Calculated properties

Task: estimate the HSE06-D3//r2SCAN+rVV10 result for Bi(NMe2)3 adsorbed on hydroxylated α-Al2O3(0001), with 15.3 bridging OH per nm² (coverage 0.73 × 10¹⁴ cm⁻², molecular state) (remark: not checked against measurements).
Answer: adsorption energy E_ads (negative = exothermic) -1.42 eV

Task: estimate the harmonic transition-state theory on r2SCAN+rVV10//rev-vdW-DF2 result for the reaction CO* → C* + O* on Al/Ni-terminated NiAl(110) precovered with 4.3 CO per nm² (supercell area of 0.94 nm²) (remark: the same calculation in rev-vdW-DF2 missed its lab check on clean surfaces' barriers).
Answer: log₁₀ of the forward rate constant kf (s⁻¹) at 200 °C -4.9, log₁₀ of the forward rate constant kf (s⁻¹) at 300 °C -2.0, log₁₀ of the forward rate constant kf (s⁻¹) at 400 °C 0.0, 300 °C reverse rate constant per site at unit coverages, log10(k/s⁻¹) -5.9 and log10 of the reactive sticking probability at 300 °C, assuming no blocking by the layer -5.7

Task: estimate the transition-state theory on r2SCAN+rVV10 result for the reaction [C4H9O3P]H* + MoO2Cl2 → [C4H9O3P]MoO2Cl* + HCl at a full inhibitor layer of butylphosphonic acid (bound by BuPO3H2 → PC4H10O3* + ½ H2; 5.9 per nm²), less one molecule per cell, on Mo(110) (clean surface) (1.54 nm² slab cell, gas phase at 10 Pa) (remark: not checked against measurements; from a constrained structure, not a true saddle; the adsorbed precursor is ionized, so this holds only at about one per cell; the reference layer relaxed to a lower form; with estimated vibrations).
Answer: log10 of the attempt frequency for reaction from the adsorbed state in s⁻¹ at 400 °C 11.5 and log10 of the first-order rate constant for reaction of the adsorbed species, in s⁻¹, at 400 °C -4.3

Task: estimate the hybrid DFT (HSE06) result for wurtzite GaN with Be on 8.33% of the cation sites and Ge on 8.33% of the cation sites (stress-free, one quasi-random Ga40Be4Ge4N48 cell) (remark: this method missed its lab check).
Answer: calculated band gap Eg (counting any defect levels) 3.04 eV

Task: estimate the r2SCAN+rVV10 result for the reaction Si-C + H2O → Si-OH + H-C of one molecule with one Si-C bond in Si32C16O48H32 model of organosilicate glass (SiCOH) in which one bridge in four is CH2 (one typical bond, r = 1.86 Å, θ(Si–C–X) = 108°/110°/118°, nearest neighbors of attacked Si: 2 O and 2 C, of leaving C: 2 H and 2 Si) (remark: the glass is a bond-switching model).
Answer: zero-point energy correction to the pre-reaction complex energy (relative to the free gas and the empty glass) 0.08 eV, ZPE correction to the barrier measured from the separated reactants (free gas and empty glass) -0.04 eV and ZPE(products) − ZPE(free reactant molecule) − ZPE(empty glass) 0.11 eV

Task: estimate the DFT (r2SCAN) result for an O atom (bonded to 2 In and 1 Zn; to 2 In and 2 Zn without the defect; 2.80 Å from the defect) at an O vacancy holding one H (charge +1; as H on metal; the missing O was bonded to 3 In and 1 Zn; nearest metals Zn at 1.8 Å, In at 2.2 Å, In at 2.3 Å, In at 2.5 Å and In at 3.6 Å) in amorphous indium gallium zinc oxide with an atomic ratio of In:Ga:Zn = 5:1:3 (remark: not checked against measurements; a learned potential made the glass; without the cell's charged background, about 0.2 eV higher per unit of positive charge; with the core hole its sign may differ).
Answer: O 1s binding energy shift in the initial-state approximation, relative to the O mean in the pristine film -0.26 eV and O 1s binding energy shift in the initial-state approximation, relative to the same atom without the defect -0.03 eV

Q: What does PBE0-D3(BJ)//ωB97X-D3(BJ) give for non-resonant production of the fragment ion pair Y⁺ + SH⁻ by electron impact on gaseous Y(SH) (remark: not checked against measurements; a ground state's spin is unsure)?
A: The thermochemical onset at 0 K is 7.86 eV.

Task: estimate the ωB97M-V//ωB97X-D3(BJ) result for dissociative electron capture by gaseous NbO(OH)3 to give Nb(OH)3 + O⁻ (remark: not checked against measurements; a ground state's spin is unsure).
Answer: thermochemical onset at 0 K 6.18 eV

Q: What does rev-vdW-DF2 give for surface-bound AlH2(acac) on Ni(111) (acac: acetylacetonate) (remark: a bond is so stretched that an adsorbate may be little more than its pieces; a pose with a barely broken bond is lower; some starts fell apart, so it may be short-lived)?
A: The shortest Al–Ni bond length between adsorbate and surface is 2.31 angstrom, the shortest C–Ni bond length between adsorbate and surface is 2.00 angstrom, the shortest O–Ni bond length between adsorbate and surface is 2.16 angstrom, the shortest H–Ni bond length between adsorbate and surface is 1.51 angstrom, the maximum C-C bond length within the adsorbate is 1.51 angstrom and the maximum Al-O bond length within the adsorbate is 1.88 angstrom.

Task: estimate the DD-r2SCAN + one-dimensional multiphonon theory with HSE06 coupling result for substitutional Pt on the Ga site in zinc-blende GaAs (total magnetic moment 1 μB for q = 0 and 0 μB for q = -1) (remark: the spin is unsure; a lower electronic state was found; from an extrapolated curve; other routes probably dominate; such values missed their lab check badly, and real capture can be far faster).
Answer: σp (direct multiphonon, 300 K, q = -1) 5e-20 cm²

Task: estimate the transition-state theory on r2SCAN+rVV10 (no better than guessing on published processes) result for the initial uptake of triethylaluminium after the inhibitor aniline (100 Pa; a layer with a one-molecule gap in each cell wherever it stays) on clean Ru(0001) compared with amorphous SiO2 with an OH density of 4.1 nm⁻² (under 10 Pa of precursor) (remark: this method missed its lab check on sticking probabilities; first steps on ideal surfaces, not a film's selectivity; one patch of a glass that a learned potential made; the slab has a lower form; this approach missed its lab check on selectivity; uptake on Ru(0001) may be too high).
Answer: log10 of the uptake rate ratio of Ru(0001) to SiO2 at 150 °C 0.0, log10 of the uptake rate ratio of Ru(0001) to SiO2 at 250 °C 0.0 and log10 of the uptake rate ratio of Ru(0001) to SiO2 at 350 °C 0.0

Task: estimate the DFT (r2SCAN) result for an O atom (bonded to 1 In and 2 Ga; 3.06 Å from the defect) at an O vacancy (charge +2; the missing O was bonded to 2 In and 1 Zn; nearest metals In at 2.2 Å, In at 2.5 Å, Zn at 2.7 Å, Ga at 3.4 Å and Ga at 3.5 Å) in amorphous In-Ga-Zn oxide (In:Ga:Zn = 1:3:2) (remark: such values missed their lab check; a learned potential made the glass; includes a lasting rearrangement of the glass).
Answer: oxygen-17 quadrupolar coupling C_Q 4.22 MHz and asymmetry parameter η of the electric field gradient tensor 0.72